First-principles data

r2SCAN run on Al₃Sc (space group Pm3̄m, No. 221), L12 structure, in shear on (001) along [110], other stresses relaxed (remark: past the first instability in r2SCAN) finished: elastic strain energy per atom at a shear strain of 24.5% = 207.0 meV/atom, elastic strain energy per atom at a shear strain of 28% = 254.0 meV/atom, elastic strain energy per atom at a shear strain of 31.5% = 301.0 meV/atom, elastic strain energy per atom at a shear strain of 35% = 345.8 meV/atom
r²SCAN+rVV10 with HSE06 band edges run on zinc-blende GaSb (space group F-43m), Br on Sb's site (remark: an unsure finite-size correction; such peaks were too low in GaN) finished: emission maximum assuming radiative hole capture by a center of charge +1 = 0.32 eV
harmonic transition-state theory on RPBE//rev-vdW-DF2 run on reaction MoH2Cp2* → MoH2(cyclo[CCHCHCHCH])(Cp)* + H* on Si-terminated tetragonal MoSi2(112) precovered with 4.8 I per nm², 1.65 nm² cell (remark: the surface itself rearranges; the layer rearranges into a higher form than its reference, and a lower one may exist; any barrier to entering the layer is left out; may be too fast, as any rise to the separated fragments isn't counted) finished: log10 γ (reaction probability per gas-phase collision with the surface, no blocking by the layer, 300 °C) = -32.0
r²SCAN on r²SCAN+rVV10 geometries run on F-terminated amorphous HfO₂ (6.7 F nm⁻²), Cl atom (bonded to Si; one of 3 alike) of intact adsorbed SiCl4, coverage 0.84 per nm² (remark: one small patch, and a learned potential made the glass; the surface is metastable, as it has a lower form; at best metastable, as a reacted form is lower) finished: ground-state QTAIM charge of Cl = -0.72 e, Bader charge of Cl with the core hole (hole charge included) = 0.05 e, number of electrons gained by the adsorbate on core-hole formation from Bader analysis, which overestimates the charge transfer = 0.07, max–min spread in initial-state Cl 2p3/2 chemical shifts among like atoms = 0.28 eV
PBEsol on r²SCAN geometries run on an extra Be atom in porous organosilicate glass (SiCOH) with two methyl groups to three Si, Fermi level at mid-gap (remark: not checked against measurements; the glass is a bond-switching model; no lower charge was tried) finished: lowest-energy charge state = 0.00 e
r²SCAN ΔSCF on r²SCAN+rVV10 geometries run on clean (111) surface of Cu₂O, surface Cu atom (bonded to 2 O, and to Cl of the adsorbate; level with the adsorbate-free surface's top heavy atom) beside reacted Si2Cl6 (split into Cl4Si2 (on Cu and O) and 2 × Cl (on Cu)), coverage 0.81 per nm² (remark: its lab check passed, but had no case like this; another termination may be more stable; the surface is metastable, as it has a lower form; its calibration, in a metal, may not carry over; other products may be lower; less sure, as electrons probably drifted into a level that the hole pulls down; less sure for a transition metal in a compound) finished: Cu 2p3/2 core-level binding energy (CLBE, from the surface's pre-adsorption vacuum level, aligned to one measured peak) = 937.09 eV
r2SCAN run on amorphous oxide with a metal composition of In:Ga:Zn = 2:3:1, Ga atom (neighbours O at 1.83, 1.84 and 1.85 Å; H at 1.62 Å; nearest metal Ga at 3.19 Å; 1.62 Å from the defect) at an O vacancy holding one H (charge +1; as H on metal; the missing O was bonded to 2 In and 2 Ga; nearest metals Ga at 1.9 Å, In at 2.3 Å, Ga at 2.5 Å, In at 2.8 Å and Ga at 3.6 Å) (remark: not checked against measurements; a learned potential made the glass; without the cell's charged background, about 0.2 eV higher per unit of positive charge; with the core hole its sign may differ) finished: initial-state Ga 1s core-level shift (CLS) from the mean Ga binding energy in the defect-free film = -0.08 eV, initial-state chemical shift of the Ga 1s XPS binding energy from the same atom's defect-free value = 0.12 eV
LAK on r²SCAN geometries run on amorphous In-Ga-Zn oxide (In:Ga:Zn = 10:1:1), H atom (neighbours Ga at 1.56 Å (which has 3 O); nearest O at 2.81 and 2.85 Å) at an O vacancy holding one H (charge 0; as H on metal; the missing O was bonded to 2 In and 1 Ga; nearest metals In at 2.1 Å, Ga at 2.2 Å, In at 2.4 Å, Zn at 3.8 Å and In at 3.9 Å) (remark: not checked against measurements; a learned potential made the glass; it may ionize in a larger cell; this form is never the stable one in HSE06) finished: isotropic hyperfine coupling a_iso(¹H) = 59.5 MHz, ¹H hyperfine coupling tensor principal component (smallest in magnitude) = 55.9 MHz, intermediate-magnitude principal value of the ¹H hyperfine tensor = 57.2 MHz, largest-magnitude eigenvalue of the ¹H hyperfine matrix = 65.3 MHz
harmonic transition-state theory on RPBE//rev-vdW-DF2 run on TaF₅* dissociation to TaF₄* + F* over Si-precovered, Si-terminated TaSi₂(101̄2) (11.8 adatoms/nm²), 1.53 nm² cell (remark: may be too fast, as any rise to the separated fragments isn't counted) finished: log10 of the forward rate constant in s⁻¹ at 200 °C = 8.7, log10 of the forward rate constant in s⁻¹ at 300 °C = 9.2, log10 of the forward rate constant in s⁻¹ at 400 °C = 9.6, common logarithm of the reaction probability per molecule striking the surface from the gas at 300 °C = -5.3
HSE06 run on O interstitial in amorphous In₂O₃, at a site where it rests at charge 0 as a peroxide ion, with O bonded to In at 2.15 Å, In at 2.40 Å, and O bonded to In at 2.20 Å, In at 2.23 Å, In at 2.26 Å (remark: a learned potential made the glass; not checked against measurements, and a related check on crystals missed; a single hole may be bound too weakly; one site in one model; a lower form of another sort isn't counted) finished: (1−/2−) level's depth below the conduction band minimum = 1.13 eV, (1−/2−) level relative to the valence band maximum = 0.78 eV
HSE06 run on alpha-quartz SiO₂ (space group P3₂21, No. 154), carbon–lithium complex (C_Si–Liᵢ), charge 0, spin 1/2, about C1 symmetry, nucleus: O with 1 C at 1.40 Å, 1 Si at 1.66 Å and 1 Li at 1.98 Å, 1.4 Å from the atom with the most spin finished: local p-channel spin population (PAW-sphere projection) = 0.048 electrons
r²SCAN+rVV10 run on α-AlF₃ (011̄2) surface with one additional AlF₃ unit on it, ligand transfer F* + TiCl4 → Cl* + TiFCl3, which hands Cl to the added Al atom (originally bonded to 5 F; already with 2 Cl in place of as many F), 1.92 nm² cell (remark: other bonds change too; the product has a lower form) finished: ZPE(separated products) − ZPE(separated reactants) = -0.02 eV
r²SCAN on HSE06 geometries run on HfZrO4 (space group Pc), W on Hf's site next to interstitial H, polar orthorhombic phase, Hf and Zr in alternate (001) planes, charge +1, spin 1, about C1 symmetry, nucleus: Hf with 7 O at 2.04 to 2.24 Å, 3.42 Å from the atom with the most spin finished: Voronoi spin population of the atom = 0.005 electrons
RPBE on r²SCAN+rVV10 geometries run on shorted metal-ferroelectric-metal structure of Pca2_1 Hf₀.₅Zr₀.₅O₂(001) with Mo(110) as top and bottom electrodes, 8 cation planes thick, ordered alloy, bcc Mo strained to fit the film, abrupt single-domain model, polarization counted from cubic fluorite, with Mo in place of all the outermost cations and 1 O added for each outermost cation at its top interface (remark: not checked against measurements; an energy is sensitive to spin) finished: ΔE (P_up state minus P_down state) = -0.89 J m-2
ωB97M-V//ωB97X-D3(BJ) run on gas-phase proton-transfer reaction BCl₃ + CH₃C(O)OH → BCl₂OC(CH₃)(O) + HCl (remark: this method missed its lab check on activation energies; the saddle lies below the separated products) finished: enthalpic barrier at 298 K from infinitely separated reactants along the singlet reaction path = -20.0 kJ/mol
TASK on r²SCAN geometries run on AlP (space group F-43m) doped with Sn to 1.5×10²¹ cm⁻³ (6.25% substitution of Al), periodic array of neutral dopants, at the undoped r2SCAN lattice, no spin-orbit coupling (remark: the same calculation in HSE06 missed its lab check; the mass is rough, as the band is strongly mixed) finished: optical (conductivity) effective mass of electrons = 0.535 m0, bare plasma energy = 1.98 eV